| Crystal | Space group | Case | Functional | Remark | Result |
|---|---|---|---|---|---|
| CrTiC | R3m, rhombohedral | (11-20) surface plane, 7.4 Å thick film | DFT (r2SCAN) | - | average nearest-neighbor distance ⟨dNN⟩ 1.956 Å; distance between the top and bottom atomic planes of the slab 6.115 Å; shortest nearest-neighbor distance 1.857 Å |
| Rh2Ru | I4/mmm, tetragonal | (001) surface plane, 22.7 Å thick film | DFT (r2SCAN) | - | average nearest-neighbor distance ⟨dNN⟩ 2.637 Å; distance between the top and bottom atomic planes of the slab 20.69 Å; shortest nearest-neighbor distance 2.605 Å |
| YPd2Si2 | I4/mmm | (100) surface, 12.3 Å film | DFT (r2SCAN) | - | average nearest-neighbor distance ⟨dNN⟩ 2.523 Å; distance between the top and bottom atomic planes of the slab 10.63 Å; shortest nearest-neighbor distance 2.311 Å |
| Bi2Mn2Ca | P21/m, monoclinic | (010) surface plane, 8.1 Å thick film | DFT (PBEsol) | not the ground state | average nearest-neighbor distance ⟨dNN⟩ 2.739 Å; distance between the top and bottom atomic planes of the slab 6.384 Å; shortest nearest-neighbor distance 2.573 Å |
| InCuAgAu | P3m1, trigonal | (11-20) surface plane, 8.9 Å thick film | DFT (r2SCAN) | - | average nearest-neighbor distance ⟨dNN⟩ 2.611 Å; distance between the top and bottom atomic planes of the slab 8.474 Å; shortest nearest-neighbor distance 2.450 Å |
| IrRuMnNb | F-43m, cubic | (110) surface plane, 8.7 Å thick film | DFT (PBEsol) | - | average nearest-neighbor distance ⟨dNN⟩ 2.598 Å; distance between the top and bottom atomic planes of the slab 6.870 Å; shortest nearest-neighbor distance 2.532 Å |
| Bi2AcLi2Rb | P-3m1, trigonal | (11-20) surface plane, 9.8 Å thick film | hybrid DFT (HSE06) | - | average nearest-neighbor distance ⟨dNN⟩ 3.035 Å; distance between the top and bottom atomic planes of the slab 8.292 Å; shortest nearest-neighbor distance 2.719 Å |
| SnTiSSe3 | Cm, monoclinic | nanosheet, 2-layer stack | r2SCAN+D3(BJ) | - | average nearest-neighbor distance ⟨dNN⟩ 2.550 Å; thickness between the outermost atoms 9.204 Å; average layer-to-layer distance 6.101 Å |
| Hg4CdS5 | Cm, monoclinic | (010) surface plane, 8.3 Å thick film | hybrid DFT (HSE06) | - | average nearest-neighbor distance ⟨dNN⟩ 2.481 Å; distance between the top and bottom atomic planes of the slab 6.685 Å; shortest nearest-neighbor distance 2.469 Å |
| Ba2Cu3BiO6 | P4/mmm | (101) surface, 7.3 Å film | DFT (r2SCAN) | - | average nearest-neighbor distance ⟨dNN⟩ 2.020 Å; distance between the top and bottom atomic planes of the slab 5.904 Å; shortest nearest-neighbor distance 1.766 Å |
| In2La3 | - | (010)-oriented film, t ≈ 7 Å, outermost In atoms replaced with Ga | DFT (PBEsol) | - | average nearest-neighbor distance ⟨dNN⟩ 2.940 Å; thickness between the outermost atoms 6.017 Å; nearest-neighbor distance between a substituted site and the rest of the film 2.693 Å |
| InCuAuY | - | (110)-oriented film, t ≈ 10 Å, outermost Au atoms replaced with Cd | DFT (PBEsol) | - | average nearest-neighbor distance ⟨dNN⟩ 2.854 Å; thickness between the outermost atoms 8.494 Å; nearest-neighbor distance between a substituted site and the rest of the film 2.902 Å |
| NiRb2Cl5 | I4mm, tetragonal | (100) surface plane, 14.1 Å thick film | hybrid DFT (HSE06) | - | average nearest-neighbor distance ⟨dNN⟩ 2.517 Å; distance between the top and bottom atomic planes of the slab 13.65 Å; shortest nearest-neighbor distance 2.196 Å |
| Cu5ZrSc4 | P4/mmm, tetragonal | (110) surface plane, 9.0 Å thick film | DFT (r2SCAN) | - | average nearest-neighbor distance ⟨dNN⟩ 2.651 Å; distance between the top and bottom atomic planes of the slab 7.144 Å; shortest nearest-neighbor distance 2.637 Å |
| PtLi2F6 | P42/mnm, tetragonal | (100) surface plane, 9.3 Å thick film | DFT (PBEsol) | - | average nearest-neighbor distance ⟨dNN⟩ 1.901 Å; distance between the top and bottom atomic planes of the slab 8.895 Å; shortest nearest-neighbor distance 1.719 Å |
| Cu3Co2Zr3 | P-62m, hexagonal | (10-10) surface plane, 17.0 Å thick film | DFT (r2SCAN) | - | average nearest-neighbor distance ⟨dNN⟩ 2.550 Å; distance between the top and bottom atomic planes of the slab 15.63 Å; shortest nearest-neighbor distance 2.474 Å |
| Ga2AuPt2 | P4/mbm, tetragonal | (100) surface plane, 7.4 Å thick film | DFT (r2SCAN) | - | average nearest-neighbor distance ⟨dNN⟩ 2.569 Å; distance between the top and bottom atomic planes of the slab 5.907 Å; shortest nearest-neighbor distance 2.511 Å |
| AgNbHf | - | (100)-oriented film, t ≈ 8 Å, outermost Ag atoms replaced with Au | DFT (PBEsol) | - | average nearest-neighbor distance ⟨dNN⟩ 2.768 Å; thickness between the outermost atoms 6.712 Å; nearest-neighbor distance between a substituted site and the rest of the film 2.757 Å |
| Sn3Ni2RhSc3 | P-62m, hexagonal | (10-10) surface plane, 18.8 Å thick film | DFT (r2SCAN) | - | average nearest-neighbor distance ⟨dNN⟩ 2.677 Å; distance between the top and bottom atomic planes of the slab 17.23 Å; shortest nearest-neighbor distance 2.569 Å |
| AgHfSc | Pnma, orthorhombic | (100) surface plane, 9.5 Å thick film | DFT (r2SCAN) | - | average nearest-neighbor distance ⟨dNN⟩ 2.949 Å; distance between the top and bottom atomic planes of the slab 7.961 Å; shortest nearest-neighbor distance 2.886 Å |
| Ga2Ag2MgSr | P-3m1, trigonal | (10-10) surface plane, 11.6 Å thick film | DFT (r2SCAN) | - | average nearest-neighbor distance ⟨dNN⟩ 2.760 Å; distance between the top and bottom atomic planes of the slab 10.36 Å; shortest nearest-neighbor distance 2.555 Å |
| AlFe4VSi2 | R-3m, rhombohedral | (11-20) surface plane, 3.9 Å thick film | DFT (r2SCAN) | doubtful | average nearest-neighbor distance ⟨dNN⟩ 2.394 Å; distance between the top and bottom atomic planes of the slab 3.310 Å; shortest nearest-neighbor distance 2.378 Å |
| GaYN2 | P3m1, trigonal | (11-20) surface plane, 3.5 Å thick film | hybrid DFT (HSE06) | - | average nearest-neighbor distance ⟨dNN⟩ 1.923 Å; distance between the top and bottom atomic planes of the slab 1.996 Å; shortest nearest-neighbor distance 1.853 Å |
| AlSiCN | P3m1 | (11-20) surface, 7.7 Å film | hybrid DFT (HSE06) | - | average nearest-neighbor distance ⟨dNN⟩ 1.790 Å; distance between the top and bottom atomic planes of the slab 6.227 Å; shortest nearest-neighbor distance 1.670 Å |